Simulation summary

With HSE12s, we obtain for Cr3Si-type Mo₃Si a N(E) within ~0.4 eV of EF of 0.395 states/eV per atom. With rev-vdW-DF2, we obtain for the point defect Br_B in tetragonal Nb₃B₂ [P4/mbm, tetragonal] (substituted fraction x = 1/12) a N(E) within ~0.4 eV of EF of 0.338 states/eV per atom. Calculations on As substituting for Ge (9-fold site) in Sr2Au2Ge3 [P21/m] (1 in 12) with r2SCAN meta-GGA yield a N(E) within ~0.4 eV of EF of 0.261 states/eV per atom. With HSE06 hybrid DFT, we obtain for Cl substituting for B in Ba2Pt6BGe [R-3m] (1 in 4) a N(E) within ~0.4 eV of EF of 0.282 states/eV per atom. With HSE06+D3(BJ), we obtain for monoclinic Mo₄ReS₈Se₂ [Cm, monoclinic] a N(E) within ~0.4 eV of EF of 0.325 states/eV per atom. Calculations on the neutral point defect v_Si (4-fold site) in monoclinic Zr₃Ni₂Si₄ [C2/m, monoclinic] (cell size N_atoms = 27) with r2SCAN meta-GGA yield a N(E) within ~0.4 eV of EF of 0.458 states/eV per atom. Calculations on trigonal Nb₅MoC₃N₃ [P3m1, trigonal] with HSE06 hybrid DFT yield a N(E) within ~0.4 eV of EF of 0.297 states/eV per atom. With HSE12s, we obtain for the neutral point defect Liᵢ in orthorhombic Ga₄NAs₃ [Amm2, orthorhombic] (cell size N_atoms = 32) a N(E) within ~0.4 eV of EF of 0.076 states/eV per atom. Calculations on the neutral point defect Ta_Mo in hexagonal Ta₂MoN₃ [P-62m, hexagonal] (cell size N_atoms = 36) with HSE06 hybrid DFT (remark: doubtful: the cells may differ in a second way, such as a distortion that only some of them made, so their differences needn't come from the stated change) yield a N(E) within ~0.4 eV of EF of 0.206 states/eV per atom. Calculations on the point defect Pd_Ru in cubic NbRuNiAl [F-43m, cubic] (substituted fraction x = 1/8) with GGA-PBEsol yield a N(E) within ~0.4 eV of EF of 0.912 states/eV per atom. With v2-sregTM, we obtain for monoclinic La₅Pb₂O₁₂ [C2/m, monoclinic] a N(E) within ~0.4 eV of EF of 0.931 states/eV per atom. With GGA-PBEsol, we obtain for monoclinic Hf₂NiP [P2₁/m, monoclinic] a N(E) within ~0.4 eV of EF of 0.647 states/eV per atom. With DFT-LDA, we obtain for rhombohedral Mg₂YCu₂Ge₂ [R-3m, rhombohedral] a N(E) within ~0.4 eV of EF of 0.230 states/eV per atom. With HISS, we obtain for the point defect Co_Cu in rhombohedral Y₄RuCu₂Zn [R-3m, rhombohedral] (substituted fraction x = 1/8) a N(E) within ~0.4 eV of EF of 0.485 states/eV per atom. Calculations on the point defect Ta_Ni in cubic NiSi₂ [Fm-3m, cubic] (substituted fraction x = 1/8) with r2SCAN+rVV10 yield a N(E) within ~0.4 eV of EF of 0.337 states/eV per atom. Calculations on the point defect Ge_Tl in cubic Li₃Tl [Fm-3m, cubic] (substituted fraction x = 1/8) with HISS yield a N(E) within ~0.4 eV of EF of 0.326 states/eV per atom. With GGA-PBEsol, we obtain for the neutral point defect v_C (next to 3 Mo and 1 Si) in hexagonal MoSi₂C₃ [P6₃mc, hexagonal] (cell size N_atoms = 48) a N(E) within ~0.4 eV of EF of 0.338 states/eV per atom. With r2SCAN meta-GGA, we obtain for the neutral point defect Y_Al (next to 5 Al, 2 Y and 3 Zn) in triclinic Y₃Zn₄Al₇ [P-1, triclinic] (cell size N_atoms = 28) a N(E) within ~0.4 eV of EF of 0.367 states/eV per atom. Calculations on Pd3AuP8 [R-3] with rev-vdW-DF2 yield a N(E) within ~0.4 eV of EF of 0.354 states/eV per atom. With r2SCAN meta-GGA, we obtain for the point defect Al_B (6-fold site) in hexagonal Ru₂B₃ [P6₃/mmc, hexagonal] (substituted fraction x = 1/24) a N(E) within ~0.4 eV of EF of 0.219 states/eV per atom. Calculations on the point defect O_N (site 2 of 3) in hexagonal Nb₄VN₅ [P-6m2, hexagonal] (substituted fraction x = 1/20) with GGA-PBEsol yield a N(E) within ~0.4 eV of EF of 0.128 states/eV per atom. With HSE06 hybrid DFT, we obtain for the point defect C_B in tetragonal YIr₄B₄ [P4₂/n, tetragonal] (substituted fraction x = 1/16) a N(E) within ~0.4 eV of EF of 0.208 states/eV per atom. With N12, we obtain for the point defect Hg_Ag in trigonal Ag₂IrF₆ [P-31m, trigonal] (substituted fraction x = 1/6) a N(E) within ~0.4 eV of EF of 0.612 states/eV per atom, a spin polarisation in the vicinity of the Fermi level of -37.92 %, a net spin magnetization integrated over the cell of 1.999 Bohr magnetons and a maximum site-projected spin moment of 0.450 Bohr magnetons. Calculations on Si substituting for Al (13-fold site) in Ti6Pt7Al16 [Fm-3m] (1 in 16) with GGA-PBEsol yield a N(E) within ~0.4 eV of EF of 0.343 states/eV per atom.